Calculated properties

| Crystal | System | Theory | Q_Bader(Gd), q = +1 [e] |
|---|---|---|---|
| sphalerite (zinc sulfide) | Gd at the Zn position | r2SCAN meta-GGA | 1.90 |